Simulation summary

According to LDA, orthorhombic IrPdSi₂ (Pmn2₁, no. 31) has a density of states within about 0.2 eV of the Fermi level of 0.182 states/eV per atom. According to HSE06, Ta3Nb2W (Cmmm) has a calculated band gap of 0.0 eV. According to HSE06+D3, rhombohedral CaAgSeCl (R3̄m, no. 166) has a volume of 25 Å³/atom. According to HSE06+D3, trigonal MoCl₆ (P3̄1m, no. 162) has a calculated smallest direct gap of 2.104 eV. At the HSE12s level, tetragonal Sc₂NiAg (P4/mmm, no. 123) shows a calculated band gap of 0.0 eV. According to r²SCAN, tetragonal AgIr₂Cu (P4/mmm, no. 123) (fixed RuIr₂Cu cell) has a mean distance to the nearest neighbour of 2.574 Å and a mean distance from the Ag site to its 12 nearest neighbours of 2.753 Å. According to HISS, orthorhombic Cu₂HgSnTe₂Se₂ (Fmm2, no. 42) (remark: doubtful) has a calculated band gap of 0.6 eV. According to PBEsol+DMFT, Heusler ScCo₂Sn (under an applied pressure of 15 GPa) has a largest lasting moment of a d shell in the paramagnet of 0.402 μB, a largest instantaneous moment of a d shell of 1.394 μB and a mass enhancement of the quasiparticles of 1.818.